monoclinic BaLaNbO5 [P2_1/c, #14]
functional: r2SCAN
cell volume per atom: 15.3 Å^3/atom

SrGa2BiAs [C2/m]
functional: r2SCAN+rVV10
D_calc: 6.20 g/cm^3
E_compound − E_competing phases: 52 meV per atom
cohesive energy (E_coh): 3.30 eV/atom
total DOS at the Fermi energy: 0.01 per eV per atom